{"compound": "clean bixbyite-type Y2O3(111)", "system": "etch step *Y + *OH + HF(g) → *Y-F + H2O(g) (HF turning OH into H2O; once the site has reacted with 1 HF), 1.94 nm² surface cell", "method": "rev-vdW-DF2//r2SCAN+rVV10", "remark": "not checked against measurements", "pre-reaction adsorption energy (negative = favorable) [eV]": -1.10, "ΔE_rxn with reactants and products at infinite separation [eV]": -0.53, "reaction energy from separated reactants to adsorbed products [eV]": -1.34, "desorption energy of the gas-phase product [eV]": 0.81}
{"compound": "α-cristobalite SiO2(101) at a hydroxyl coverage of 4.9 nm⁻² (one OH per silanol Si)", "system": "reaction O-InMe2* + glycol → O-InMe(OCH2CH2OH)* + CH4 (co-reactant's ligand exchange; following O-H* + InMe3 → O-InMe2* + CH4; the grafted In is bonded to one O and one OH of the surface), 1.63 nm² supercell", "method": "HSE06-D3(BJ)//r2SCAN+rVV10 with a ωB97M-V cluster correction", "remark": "not checked against measurements; includes a rearrangement of the surface", "adsorption energy prior to reaction (negative values indicate binding) [eV]": -1.12}
{"compound": "hydroxylated α-Al2O3 (0001) with a bridging OH density of 15.3 nm⁻²", "system": "reaction O-H* + SiH3Cl → O-SiH3* + HCl (first ligand exchange), 1.37 nm² supercell", "method": "RPBE//r2SCAN+rVV10", "remark": "not checked against measurements", "adsorption energy prior to reaction (negative values indicate binding) [eV]": 0.13, "reaction energy with reactants and products at infinite separation [eV]": 0.51, "ΔE from infinitely separated reactants to infinitely separated products for the best of the sites tested [eV]": 0.28}
{"compound": "β-Si3N4(0001) with surface group densities of 6.0 nm⁻² for OH and 6.0 nm⁻² for NH", "system": "etch step (*N)2(*NH)SiF + HCl(g) → (*N)(*NH)SiClF + *NH (HCl breaking the Si-N back bond (to *N)), 1.50 nm² surface cell", "method": "HSE06-D3(BJ)//r2SCAN+rVV10 with a CCSD(T) cluster correction", "remark": "not checked against measurements; the surface is metastable, as it has a lower form", "pre-reaction adsorption energy (negative = favorable) [eV]": -0.35}
{"compound": "H-Ge(100) surface (2×1, 1 H on each dimer atom)", "system": "etch step (*Ge)2(*GeH)Ge• + CF3I(g) → (*Ge)2(*GeH)GeI + CF3(g) (the dangling bond taking I from CF3I), 1.28 nm² surface cell", "method": "HSE06-D3(BJ)//r2SCAN+rVV10", "remark": "not checked against measurements", "pre-reaction adsorption energy (negative = favorable) [eV]": -0.51, "ΔE_rxn with reactants and products at infinite separation [eV]": -0.56, "reaction energy from separated reactants to adsorbed products [eV]": -0.67, "desorption energy of the gas-phase product [eV]": 0.11}
{"compound": "clean Si(001)-(2×1) surface", "system": "reaction Si(SiH3)4(g) → Si(SiH3)3* + SiH3* (dissociative adsorption; the two halves go to facing atoms of two dimer rows) at whichever two nearby dimer atoms give the lowest path (bare Si and bare Si), 2.36 nm² surface cell", "method": "rev-vdW-DF2//r2SCAN+rVV10", "remark": "not checked against measurements", "adsorption energy prior to reaction, negative for binding [eV]": -0.84, "best-site reaction energy, separated reactants to product (best of the sites found) [eV]": -2.87}
{"compound": "hydroxylated monoclinic HfO2(-111) (2.3 terminal OH nm⁻², 2.3 bridging OH nm⁻²)", "system": "etch step HBr(g) → Br (on 1 Hf) + H (on 1 O), with the surface's H-O formed, and O-H parted (HBr splitting its H-Br bond, starting over Hf and O), 1.31 nm² surface cell", "method": "r2SCAN+rVV10", "remark": "not checked against measurements", "pre-reaction adsorption energy, negative for a bound state [eV]": -0.62, "ΔE from the separated reactants to the product [eV]": -1.74}
{"compound": "β-phase Ga2O3(010) surface after hydroxylation, with areal densities of 5.8 nm⁻² for terminal OH and 5.8 nm⁻² for bridging OH", "system": "reaction O-In(acac)2* + H2O → O-In(OH)(acac)* + Hacac (co-reactant's ligand exchange; following O-H* + In(acac)3 → O-In(acac)2* + Hacac; the grafted In is bonded to one O and two OH of the surface), 1.37 nm² surface cell", "method": "rev-vdW-DF2//r2SCAN+rVV10", "remark": "not checked against measurements; the reference surface relaxed to a lower form", "adsorption energy prior to reaction, negative for binding [eV]": -0.96, "energy of the separated products relative to the separated reactants [eV]": 0.42, "E_rxn at the most stable site found (separated products vs. separated reactants) [eV]": -0.08, "reaction energy from separated reactants to adsorbed products, before desorption [eV]": 0.39, "product desorption energy [eV]": 0.03}
{"compound": "H-covered InN(0001)", "system": "reaction SiH2(g) + H* → SiH3* (insertion in a surface bond) at a surface In atom, H on three top atoms in four, 1.30 nm² cell", "method": "rev-vdW-DF2//r2SCAN+rVV10", "remark": "not checked against measurements; a structure isn't fully relaxed", "adsorption energy prior to reaction, negative for binding [eV]": -1.97, "best-site reaction energy, separated reactants to product (best of the sites found) [eV]": -2.92}
{"compound": "clean (10-10) facet of wurtzite-phase ZnO", "system": "reaction AlMe2(OiPr) → AlMe(OiPr)* + Me* (dissociative adsorption), 1.34 nm² surface cell", "method": "r2SCAN+rVV10", "remark": "not checked against measurements", "adsorption energy prior to reaction, negative for binding [eV]": -3.25, "ΔE_rxn from the separated reactants to the product [eV]": -3.65}